First-principles data

compound & symmetry & system & functional & remark & density of states within about 0.4 eV of the Fermi level [states/eV per atom] \\
\hline
TaV4Mo & F-43m & Nb substituting for V, 1 in 16 & r²SCAN & doubtful: the average over energy may be far from the value at the Fermi level itself, and can even change the other way & 0.587 \\
ordered Ta$_{0.5}$Nb$_{0.5}$C & P$\bar{6}$m2 & tungsten at the niobium position ($\mathrm{W_{Nb}}$), site fraction 1/9 & r2SCAN+SOC & - & 0.660 \\